FrLi2As (Pmmn); TM (remark: doubtful: it includes the strain energy of another functional's geometry); energy of formation -0.58 eV per atom
AgAuC2N2S2 (Cc); AM05 (remark: doubtful: it includes the strain energy of another functional's geometry); energy of formation 0.36 eV per atom
Ge4 Ni3 Pd4 Ti1 (P-42m); r²SCAN; energy of formation -0.35 eV per atom
Ba1 O9 Pb2 Zr3 (C2); r²SCAN; energy of formation -3.05 eV per atom
Br4 In1 O1 Ta1 (C2); LDA (remark: doubtful: it includes the strain energy of another functional's geometry); energy of formation -1.52 eV per atom
Au8 Ge1 (I4/mmm); LDA (remark: doubtful: it includes the strain energy of another functional's geometry); energy of formation 0.05 eV per atom
Sc3NiC4 (Immm); MACE-MPA-0 (machine-learned potential); energy of formation -0.50 eV per atom
Bi2 Ga1 Hf1 Zr5 (Amm2); PET-OMAD-S (machine-learned potential); energy of formation -0.47 eV per atom